Computed values

WMoTe4 (Pm, #6), (001) in-plane biaxial strain of +1% by PBE+D3(BJ) => density of states N(E) averaged over approximately EF ± 0.4 eV 0.341 states/eV per atom, strain energy Es 2.308 meV/atom, mean in-plane stress σ∥ (positive = tensile) 1.600 GPa
Hf2Ti3NbN6 (C2/m), +2% biaxial strain in the (001) plane by r2SCAN meta-GGA => density of states N(E) averaged over approximately EF ± 0.4 eV 0.423 states/eV per atom, strain energy Es 15.07 meV/atom, mean in-plane stress σ∥ (positive = tensile) 11.44 GPa